First-principles data

* LiI (space group Fm-3m), type: zinc blende: the RPA on a second structure type (on r²SCAN's orbitals) RPA relative energy of the zinc-blende phase -12 meV/atom, absolute value of the energy difference with respect to the sphalerite-type structure in the random-phase approximation 12 meV/atom
* wurtzite lithium bromide (space group No. 186): the RPA on a second structure type (on r²SCAN's orbitals) RPA relative energy of the zinc-blende phase 7 meV/atom, absolute value of the energy difference with respect to the sphalerite-type structure in the random-phase approximation 7 meV/atom
* rock-salt rubidium fluoride (space group No. 225): the RPA on a second structure type (on r²SCAN's orbitals) RPA relative energy of the zinc-blende phase 124 meV/atom, absolute value of the energy difference with respect to the sphalerite-type structure in the random-phase approximation 124 meV/atom